compound  symmetry  case  functional  E$_{vac}$ − E$_{F}$ [eV]
NaBa$_{4}$Sb$_{3}$O$_{12}$ (310) surface  Im$\bar{3}$m  terminated by O (out of 3 O), with O beneath  r²SCAN  5.16
Mg$_{7}$Sn (114) surface  I4/mmm  Mg$_{7}$Sn-terminated, with Mg$_{7}$Sn beneath  r²SCAN  3.78
Ti$_{2}$Cu$_{3}$ (101) surface  P4/nmm  TiCu-terminated, with TiCu and 2 Cu beneath  r²SCAN  3.76
HoCrB$_{4}$ (211) surface  Pbam  HoCrB$_{4}$-terminated, with HoCrB$_{4}$ beneath  r²SCAN  4.15
Ta2AuAl  I4/mmm  (101) surface, ending in half a plane of Ta over Al  r²SCAN  3.89
MgNi2O4  I41/a  (101) surface, ending in 2 O over 3 Ni  r²SCAN  6.89
filled skutterudite TbFe4P12  -  (211) facet, outermost layer P, subsurface FeP2 (out of Fe2P2) and P  r²SCAN  4.76
Y11In6Ge4  I4/mmm  (101) surface, ending in Y over 2 In  r²SCAN  3.86
La$_{5}$YP$_{6}$ (010) surface  C2/m  La$_{2}$P$_{2}$-terminated, with LaYP$_{2}$ beneath  r2SCAN+rVV10  3.28
4H-BaRhO3  P63/mmc  (10-10) surface, ending in 2 O over BaRh2  r²SCAN  4.80
Pr$_{2}$Zn$_{6}$Ge$_{3}$ (11$\bar{2}$1) surface  P$\bar{6}$2m  Zn-terminated, with Ge beneath  r²SCAN  4.33
Sc3RuGa2  P4/mmm  (100) surface, ending in half a plane of Sc over RuGa2  r²SCAN  3.04